Q: What does r²SCAN give for SrZn₂Ga₂ (I4/mmm)?
A: The magnetic moment is 0.00 Bohr magnetons per atom.

Task: estimate the r²SCAN result for Rb4(NO2)I3 (C2).
Answer: magnetic moment 0.00 Bohr magnetons per atom

Q: What does PBE give for NaMgPb (P-62m)?
A: The magnetic moment is 0.00 Bohr magnetons per atom.

Task: estimate the r²SCAN result for Li4IrH3 (P-6m2).
Answer: magnetic moment 0.01 Bohr magnetons per atom